First-principles data

compound, symmetry, case, lab value, functional, remark, result
Zr4CuO2, Cmcm, -, -, PBEsol, -, rigidity modulus 80 GPa; elastic modulus 208 GPa
GaSb3O6, Cmc21, -, -, r²SCANh, without LO-TO splitting, maximum zone-center phonon frequency (no LO-TO splitting) 775 1/cm
triclinic ZnIn2SeS3, "P1, #1", temperature: 300, -, r2SCAN, -, "κ_L,c(300 K) from DFT (r2SCAN) + phonon BTE 7.17 W/m-K"
VNi, P4/mmm, -, -, r2SCAN, -, mass per unit volume 7.87 g/cc; energy relative to competing phases 20 meV atom⁻¹; cohesive energy of the solid 4.82 eV atom⁻¹; N(E_F) 0.86 per eV per atom
rhombohedral La3YO6, "R-3, #148", -, -, HSE06, without LO-TO splitting, maximum zone-center phonon frequency (no LO-TO splitting) 563 1/cm
cubic Pd2TiIn(110) surface, "Fm-3m, #225", -, -, r2SCAN, -, electron work function 4.34 eV
orthorhombic Rb2Se3, "Cmc2_1, #36", -, -, r²SCAN+rVV10, -, heat of formation -0.97 eV atom⁻¹
rhombohedral Ti4CN3, "R-3m, #166", -, -, "a calculation of the electrons' pair interaction (RPA screening on LDA's bands, with Morel-Anderson retardation)", -, Morel–Anderson pseudopotential for 25 meV phonons 0.09
AgZn2BO4, Pmn21, (010) surface, -, r2SCAN, -, surface energy σ 0.57 J m⁻²
orthorhombic Sc3GaS, "Pnma, #62", -, -, r2SCAN, the magnetic order is undecided, maximum local moment m_max 0.15 μB; μ_0M 0.00 T; absolute value of the spin polarization at E_F 0.00 %; magnetic energy difference ΔE = E_other − E_FM (lowest-energy other order) -1 meV per magnetic atom
hexagonal PbSc3N2, "P6_3/mmc, #194", -, -, "the Boltzmann equation for a metal (r²SCAN, scaled by Ziman's formula, with PBEsol's spin-orbit correction)", -, "phonon-limited resistivity at 77 K from the Ziman formula (r2SCAN, including any spin-orbit correction) 1.61 uOhm cm"
monoclinic Li3Cr2VO6, "C2/m, #12", -, -, r²SCAN+U, -, mass per unit volume 4.27 g/cc; energy relative to competing phases 2 meV atom⁻¹
Mg4CdSe5, Cmc21, -, -, HSE06, -, calculated minimum direct energy gap 3.15 eV
tetragonal Hg4Te2SeS, "I-42m, #121", -, -, r²SCAN+rVV10, -, magnetic moment 0.00 Bohr magnetons per atom
CuHgS2, I-42d, -, -, r2SCAN, -, magnetic moment 0.00 Bohr magnetons per atom
orthorhombic Mg3MoN4, "Pmn2_1, #31", -, -, HSE06, -, calculated minimum direct energy gap 4.41 eV; calculated SOC-corrected band gap 4.32 eV; mass per unit volume 3.67 g/cc; energy relative to competing phases -42 meV atom⁻¹
monoclinic ordered Sc2Te2.5Se0.5, "C2/m, #12", -, -, r2SCAN, -, mass per unit volume 5.12 g/cc; energy relative to competing phases 92 meV atom⁻¹; cohesive energy of the solid 4.44 eV atom⁻¹; N(E_F) 0.16 per eV per atom
Au, Fm-3m, (110) surface, Au (Fm-3m): mean surface energy 1.39 J/m² (at melting point), r2SCAN, -, surface energy σ 1.00 J m⁻²
Ag3SbO4, P4122, (111) surface, -, r2SCAN, -, surface energy σ 0.73 J m⁻²
hexagonal La3CuSiSe7, "P6_3, #173", -, -, "strained cells' levels (r²SCAN, without spin-orbit coupling)", -, conduction-band deformation potential 1.6 eV
tetragonal Ce2ZnAs4, "P-4m2, #115", -, -, r²SCAN+rVV10, -, heat of formation -1.06 eV atom⁻¹
ω-RuCu2Al7(102) surface, -, -, -, r2SCAN, -, electron work function 4.25 eV
orthorhombic GdInO3, -, -, -, "r²SCAN, with HSE06's ε∞", -, maximum zone-center phonon frequency with LO-TO splitting 648 1/cm; Δn(0) 1.88
orthorhombic ScGe, "Cmcm, #63", -, -, r2SCAN, -, volume per atom 19.1 Å^3/atom